Calculated properties

crystal, space group, functional, E_f [eV atom⁻¹]
MnZnSe2, P3m1, DFT (PBEsol), -0.4